Task: estimate the LDA result for Ca2ZnNiRu (Cm) (remark: doubtful: it includes the strain energy of another functional's geometry).
Answer: mixing energy relative to Ca2ZnNi2 and Ca2ZnRu2 in the Immm structure 56.32 meV/atom